Simulation summary

r²SCAN-D4//ωB97X-D3(BJ) run on the gas-phase ligand exchange SnCl4 + Al(C2H5)3 → Sn(C2H5)Cl3 + Al(C2H5)2Cl (remark: not checked against measurements) finished: enthalpy change from reactants to products at 298 K = -119.6 kJ/mol
ωB97M(2)//PBE0-D3(BJ) run on gas-phase reaction CH3C(CH2)NCH2 → CH2CNCH2 + CH3 (remark: not checked against measurements) finished: molar enthalpy of reaction at 298 K = 376.0 kJ/mol
PBE0-D3(BJ) run on gas-phase reaction SeH(NMe2) → SeH2 + MeN=CH2 (remark: not checked against measurements) finished: reaction enthalpy change, ΔH_rxn (298 K) = 31.2 kJ/mol, entropy of reaction at 298 K and 1 bar = 160 J/(mol K)
PBE0-D3(BJ) run on gas-phase reaction SnCl3(NHEt) → SnHCl3 + HN=CHMe (remark: not checked against measurements) finished: reaction enthalpy change, ΔH_rxn (298 K) = 102.7 kJ/mol, entropy of reaction at 298 K and 1 bar = 162 J/(mol K)
ωB97M-V//ωB97X-D3(BJ) run on gas-phase ligand exchange Ir(acac)(CO)2 + Al(CH3)3 → Ir(CH3)(CO)2 + Al(acac)(CH3)2, acac: acetylacetonate (remark: not checked against measurements) finished: enthalpy change from reactants to products at 298 K = -27.3 kJ/mol, ΔG_rxn (100 °C, 1 bar) = -34.2 kJ/mol, ΔG_rxn (200 °C, 1 bar) = -36.7 kJ/mol, ΔG_rxn (300 °C, 1 bar) = -39.4 kJ/mol, ΔG_rxn (400 °C, 1 bar) = -42.1 kJ/mol
RPBE//PBE0-D3(BJ) run on the gas-phase reaction Al(CH3CH(CH2)CH3)2I → Al(CH3CH(CH2)CH3)2 + I (remark: not checked against measurements) finished: molar enthalpy of reaction at 298 K = 327.4 kJ/mol
PW6B95-D3(BJ)//ωB97X-D3(BJ) run on gas-phase oxidative addition CuCp + Si2H6 → Cu(SiH3)2Cp (remark: the same calculation in ωB97M-V missed its lab check on transition metals' reaction enthalpies; the bond is only partly broken in the product) finished: enthalpy change from reactants to products at 298 K = -113.5 kJ/mol
ωB97M-V//ωB97X-D3(BJ) run on the gas-phase silylation Pt(CH3)2(CO)2 + SiH4 → Pt(SiH3)(CH3)(CO)2 + CH4 (remark: not checked against measurements) finished: enthalpy change from reactants to products at 298 K = -91.4 kJ/mol, ΔG_rxn (100 °C, 1 bar) = -89.7 kJ/mol, ΔG_rxn (200 °C, 1 bar) = -89.2 kJ/mol, ΔG_rxn (300 °C, 1 bar) = -88.6 kJ/mol, ΔG_rxn (400 °C, 1 bar) = -87.9 kJ/mol
PBE0-D3(BJ) run on gas-phase reaction SiBr4 + HF → SiFBr3 + HBr finished: reaction enthalpy change, ΔH_rxn (298 K) = -42.1 kJ/mol, entropy of reaction at 298 K and 1 bar = 16 J/(mol K)
PW6B95-D3(BJ)//ωB97X-D3(BJ) run on the gas-phase reaction MoO2Br2 + SiH(OSiH3)3 → Mo(OSi(OSiH3)3)(OH)Br2, second reactant: a molecular model of a hydride; surface modeled: silica (remark: not checked against measurements; the new group bends back onto the metal, which a surface may not allow) finished: enthalpy change from reactants to products at 298 K = -140.7 kJ/mol
PBE0-D3(BJ)//ωB97X-D3(BJ) run on InF3 + HCl → InClF2 + HF (gas-phase protonolysis) finished: enthalpy change from reactants to products at 298 K = -64.3 kJ/mol
r²SCAN-D4//ωB97X-D3(BJ) run on homogeneous gas reaction MoOF4 + BH3 → MoH(BH2O)F4 (addition route) (remark: not checked against measurements; a species has a lower, rearranged form) finished: enthalpy change from reactants to products at 298 K = 1.3 kJ/mol
RPBE//PBE0-D3(BJ) run on gas-phase reaction Al(iPr-amd)(CH3)2 → Al(CH3CH(CH2)NC(CH3)NCH(CH3)CH3)(CH3) + CH4, iPr-amd: N,N'-diisopropylacetamidinate (remark: not checked against measurements) finished: molar enthalpy of reaction at 298 K = 103.2 kJ/mol
ωB97M-V//PBE0-D3(BJ) run on gas-phase reaction HfF4 → HfF3 + F (remark: not checked against measurements) finished: molar enthalpy of reaction at 298 K = 665.3 kJ/mol
RPBE//PBE0-D3(BJ) run on gas-phase reaction Al(CH3CH(CH2)CH3)2(EtCp) → Al(CH3CH(CH2)CH3)(EtCp) + CH3CH(CH2)CH3 (remark: not checked against measurements) finished: molar enthalpy of reaction at 298 K = 241.5 kJ/mol
ωB97M(2)//PBE0-D3(BJ) run on gas-phase reaction Sc(Me-amd)3 → Sc(Me-amd)2(CH3) + CH3NCNCH3, Me-amd: N,N'-dimethylacetamidinate (remark: not checked against measurements) finished: molar enthalpy of reaction at 298 K = 282.7 kJ/mol
PBE0-D3(BJ) run on gas-phase reaction Al(CH2CHCH2)(N(CH3)2)2 → Al(CH2CHCH2)(N(CH3)2) + N(CH3)2 (remark: not checked against measurements) finished: molar enthalpy of reaction at 298 K = 354.0 kJ/mol, entropy of reaction at 298 K and 1 bar = 180 J/(mol K)
ωB97M-V//ωB97X-D3(BJ) run on gas-phase ligand-exchange reaction SiCl4 + SiH4 → SiHCl3 + SiH3Cl (remark: not checked against measurements) finished: enthalpy change from reactants to products at 298 K = 1.3 kJ/mol, ΔG_rxn (100 °C, 1 bar) = -9.5 kJ/mol, ΔG_rxn (200 °C, 1 bar) = -12.4 kJ/mol, ΔG_rxn (300 °C, 1 bar) = -15.2 kJ/mol, ΔG_rxn (400 °C, 1 bar) = -18.0 kJ/mol
PBE0-D3(BJ) run on the gas-phase reaction CH3OH → HCHO + H2 (remark: not checked against measurements) finished: molar enthalpy of reaction at 298 K = 108.5 kJ/mol, entropy of reaction at 298 K and 1 bar = 111 J/(mol K)
ωB97M-V//ωB97X-D3(BJ) run on ZnCl2 + H2O2 → Zn(OOH)Cl + HCl (gas-phase protonolysis) finished: enthalpy change from reactants to products at 298 K = 89.8 kJ/mol, ΔG_rxn (100 °C, 1 bar) = 85.3 kJ/mol, ΔG_rxn (200 °C, 1 bar) = 84.0 kJ/mol, ΔG_rxn (300 °C, 1 bar) = 82.6 kJ/mol, ΔG_rxn (400 °C, 1 bar) = 81.1 kJ/mol
CCSD(T)//PBE0-D3(BJ) run on gas-phase reaction SiH3CH2CHCH2 → CH3CHCH2 + SiH2 (remark: not checked against measurements) finished: molar enthalpy of reaction at 298 K = 221.5 kJ/mol
r²SCAN-D4//ωB97X-D3(BJ) run on the gas-phase reaction SiCl(CH3)3 + Si(OH)(CH3)(OSiH3)2 → Si(CH3)(OSiH3)2(OSi(CH3)3) + HCl, second reactant: a molecular model of a silanol beside a methyl; surface modeled: a low-k organosilicate (remark: not checked against measurements) finished: enthalpy change from reactants to products at 298 K = -18.7 kJ/mol
RPBE//PBE0-D3(BJ) run on gas-phase reaction Ru(C6H6)(tmm) → Ru(tmm) + C6H6, tmm: trimethylenemethane (remark: not checked against measurements) finished: molar enthalpy of reaction at 298 K = 223.7 kJ/mol
PW6B95-D3(BJ)//ωB97X-D3(BJ) run on the gas-phase ligand exchange NbCl5 + Al(CH3)3 → Nb(CH3)Cl4 + Al(CH3)2Cl (remark: not checked against measurements) finished: enthalpy change from reactants to products at 298 K = -51.4 kJ/mol